First-principles data

* monoclinic Co<sub>2</sub>Ta<sub>4</sub>O<sub>13</sub> [#12]: r2SCAN+U enthalpy of formation -2.62 eV atom⁻¹
* tetragonal RbCoS<sub>2</sub> [#119]: DFT (r2SCAN) enthalpy of formation -0.75 eV atom⁻¹
* Ce2Sn5Bi [I4/mmm]: DFT (r2SCAN) enthalpy of formation -0.52 eV atom⁻¹
* orthorhombic La<sub>2</sub>SeS<sub>2</sub> [#62]: hybrid DFT (HSE06) enthalpy of formation -2.37 eV atom⁻¹
* cubic BaEuCd<sub>2</sub> [#225]: DFT (PBE) enthalpy of formation -0.33 eV atom⁻¹
* tetragonal Sr<sub>4</sub>Al<sub>2</sub>Ti<sub>2</sub>O<sub>11</sub> [#139]: DFT (r2SCAN) enthalpy of formation -3.33 eV atom⁻¹
* hexagonal Li<sub>7</sub>N<sub>2</sub>F [#186]: DFT (r2SCAN) enthalpy of formation -0.89 eV atom⁻¹
* Fe2ScF9 [P-3m1]: r2SCAN+U enthalpy of formation -3.17 eV atom⁻¹
* BaZn(CO3)2 [P212121]: r2SCANh enthalpy of formation -2.01 eV atom⁻¹
* MgCrO3 [P-1]: r2SCAN+U enthalpy of formation -2.44 eV atom⁻¹
* triclinic C<sub>10</sub>S<sub>4</sub>Cl<sub>4</sub> [#2]: r2SCAN+D4 enthalpy of formation 0.08 eV atom⁻¹
* tetragonal Li<sub>2</sub>TiN<sub>2</sub> [#134]: hybrid DFT (HSE06) enthalpy of formation -0.81 eV atom⁻¹
* orthorhombic RbSiF<sub>5</sub> [#33]: PBE0 enthalpy of formation -3.29 eV atom⁻¹
* orthorhombic KY<sub>2</sub>FeO<sub>5</sub> [#71]: r2SCAN+U enthalpy of formation -2.96 eV atom⁻¹
* monoclinic Ni<sub>5</sub>Zr<sub>3</sub>Te<sub>6</sub> [#8]: r2SCAN+rVV10 enthalpy of formation -0.63 eV atom⁻¹
* orthorhombic ScB<sub>2</sub>O<sub>4</sub>F [#38]: DFT (r2SCAN) enthalpy of formation -3.07 eV atom⁻¹